Simulation summary

1. Pb2BiTaO6 in Fm-3m, cubic: r²SCAN mean atomic volume 15.5 Å3/atom